Simulation summary

PET-MAD-S 1.6 (machine-learned potential) predicts that V2PdN in P63/mmc has an energy of formation of -0.8 eV per atom.